{"formula": "hexavanadium tridecaoxide", "sg": "Cm", "xc": "r²SCAN", "magnon bandwidth W [meV]": 821, "spin wave stiffness D [meV Å²]": 184, "micromagnetic exchange stiffness [pJ/m]": 1.4}